Within r2SCAN on HSE06 geometries, a Cu substitutional in diamond (carbon) (charge -1, spin 1, about C2v symmetry, nucleus: Cu with 8 C at 1.76 to 2.49 Å, part of the defect and with the most spin) (remark: not checked against measurements) is found to have a ⁶³Cu quadrupole coupling constant CQ of 107 MHz. A complex of Cu on the Zn site and a vacant O site in wurtzite zinc monoxide (P6_3mc, #186) (charge +2, spin 1/2, about Cs symmetry, nucleus: Cu with 3 O at 1.85 to 1.89 Å, part of the defect and with the most spin) was studied in HSE06 hybrid DFT (remark: not checked against measurements), where its ⁶³Cu quadrupole coupling constant CQ equals 42.3 MHz and its η equals 0.75. Within HSE06 hybrid DFT, Cu on In's site in bixbyite In2O3 (Ia-3) (charge 0, spin 1, on the In site with 6 O at a mean 2.18 Å, about S6 symmetry, nucleus: Cu with 6 O at 2.05 to 2.06 Å, part of the defect and with the most spin) (remark: not checked against measurements) is found to have a ⁶³Cu quadrupole coupling constant CQ of 4.79 MHz and a η of 0.00. Within HSE06 hybrid DFT, Cu on Si's site in alpha-quartz SiO2 (P3221) (charge +1, spin 2, about C2 symmetry, nucleus: Cu with 4 O at 1.74 to 1.99 Å, part of the defect and with the most spin) (remark: not checked against measurements; a lower, rearranged state exists) is found to have a ⁶³Cu quadrupole coupling constant CQ of -80.0 MHz and a η of 0.46. Within PBEsol on HSE06 geometries, Cu on the Si site in 4H-carborundum (4H polytype, charge -1, spin 1, on the hexagonal site of Si, about C3v symmetry, nucleus: Cu with 4 C at 2.00 to 2.03 Å, part of the defect and with the most spin) (remark: not checked against measurements; not fully relaxed) is found to have a ⁶³Cu quadrupole coupling constant CQ of 64.2 MHz. An interstitial Cu atom in α-aluminum(III) oxide (R-3c, #167) (charge +3, spin 1, about S6 symmetry, nucleus: Cu with 6 O at 1.92 Å, part of the defect and with the most spin) was studied in DD-PBE0 on HSE06 geometries (remark: not checked against measurements), where its ⁶³Cu quadrupole coupling constant CQ equals 0.34 MHz. Within DD-PBE0 on HSE06 geometries, Cu on the Hf site in hafnium zirconate (HfZrO4) (Pc, #7) (polar orthorhombic phase, Hf and Zr in alternate (001) planes, charge +2, spin 3/2, about C1 symmetry, nucleus: Cu with 4 O at 1.80 to 1.87 Å, part of the defect, 2.78 Å from the atom with the most spin) (remark: not checked against measurements; a lower, rearranged state exists) is found to have a ⁶³Cu quadrupole coupling constant CQ of 92.8 MHz. Zn on Si's site next to interstitial Cu in diamond cubic Si (Fd-3m) (charge +1, spin 1, about C3v symmetry, nucleus: Cu with 1 Zn at 2.34 Å and 6 Si at 2.55 to 2.58 Å, part of the defect, 2.58 Å from the atom with the most spin) was studied in PBEsol on HSE06 geometries (remark: not checked against measurements; the ground state is unsure; probably depends on the cell's size), where its ⁶³Cu quadrupole coupling constant CQ equals -0.35 MHz.